Simulation summary

## Mo(110) surface with a 1/2 ML (2×1) oxygen overlayer in threefold sites, N atom (bonded to 2 C and Hf) of intact adsorbed HfCp(NMe2)3, at a coverage of 0.89/nm²
r2SCAN+rVV10 results
remark: at best metastable, as a reacted form is lower
shortest bond length N-C: 1.45 Å
longest bond length N-C: 1.46 Å
bond length N-Hf: 2.09 Å
height above the adsorbate-free surface's top heavy atom: 3.1 Å

## β-Si₃N₄ (0001) with surface densities of 6.0 nm⁻² for OH and 6.0 nm⁻² for NH, N atom (in C6H18HfN3; bonded to 2 C and Hf; one of 3 alike) of the adsorbed product of the step O-H* + Hf(NMe2)4 → O-Hf(NMe2)3* + HNMe2, at a coverage of 0.67/nm²
r2SCAN+rVV10 results
remark: the surface is metastable, as it has a lower form; the product may have lower forms
shortest bond length N-C: 1.44 Å
longest bond length N-C: 1.46 Å
bond length N-Hf: 2.01 Å
height above the adsorbate-free surface's top heavy atom: 2.8 Å

## amorphous SiO₂ after drying, with 1.4 free OH/nm² and exposed, strained Si centers, N atom (bonded to 2 C and Hf) of intact adsorbed HfCp(NMe2)3, at a coverage of 0.69/nm²
r2SCAN+rVV10 results
remark: one small patch, and a learned potential made the glass; the surface is metastable, as it has a lower form; partly dissociated, with a bond stretched by over 18%
shortest bond length N-C: 1.45 Å
longest bond length N-C: 1.47 Å
bond length N-Hf: 2.02 Å
height above the adsorbate-free surface's top heavy atom: 2.4 Å

## hydroxylated monoclinic HfO2(-111), with 2.3 terminal OH and 2.3 bridging OH per nm², N atom (in C2H7HfNO; bonded to 2 C and Hf, and to Hf of the surface) of the adsorbed product of the step (O)2Hf(NMe2)2* + H2O → (O)2Hf(NMe2)(OH)* + HNMe2 (earlier: Hf(NMe2)4 binds at O-H and loses NMe2 as HNMe2, then the grafted group loses NMe2 as HNMe2 to another O-H), coverage 0.76 per nm²
r2SCAN+rVV10 results
remark: the product may have lower forms
shortest bond length N-C: 1.46 Å
longest bond length N-C: 1.47 Å
bond length N-Hf: 2.17 Å
bond length N-Hf (to the surface): 2.37 Å
height above the adsorbate-free surface's top heavy atom: 0.7 Å

## Cu(111) (clean surface), N atom (bonded to 2 C and Si) of intact adsorbed SiH3(NiPr2), at a coverage of 1.14/nm²
r2SCAN+rVV10 results
remark: at best metastable, as a reacted form is lower
shortest bond length N-C: 1.48 Å
longest bond length N-C: 1.49 Å
bond length N-Si: 1.74 Å
height above the adsorbate-free surface's top heavy atom: 2.9 Å

## bare monoclinic ZrO2(-111), N atom (in C3H8N; bonded to 2 C, and to Zr of the surface) of the adsorbed product of the step Hf(NEtMe)4 → Hf(NEtMe)3* + NEtMe*, coverage 0.75 per nm²
r2SCAN+rVV10 results
remark: the product may have lower forms
shortest bond length N-C: 1.44 Å
longest bond length N-C: 1.45 Å
bond length N-Zr (to the surface): 2.06 Å
height above the adsorbate-free surface's top heavy atom: 1.3 Å

## bare Si(100), with buckled dimers (p(2×2)), N atom (in C8H24N4Ta; bonded to 2 C and Ta; one of 3 alike) of reacted Ta(NMe2)5 (split into C6H18N3Ta (on Si) and 2 × C2H6N (on Si)), coverage 0.85 per nm²
r2SCAN+rVV10 results
remark: other products may be lower
shortest bond length N-C: 1.44 Å
longest bond length N-C: 1.45 Å
bond length N-Ta: 1.94 Å
height above the adsorbate-free surface's top heavy atom: 2.6 Å

## Ru(0001) (clean surface), N atom (bonded to 2 C and Ti, and to Ru of the surface; one of 3 alike) of intact adsorbed Ti(NMe2)4, at a coverage of 0.99/nm²
r2SCAN+rVV10 results
shortest bond length N-C: 1.46 Å
longest bond length N-C: 1.47 Å
bond length N-Ti: 2.04 Å
bond length N-Ru (to the surface): 2.17 Å
height above the adsorbate-free surface's top heavy atom: 2.3 Å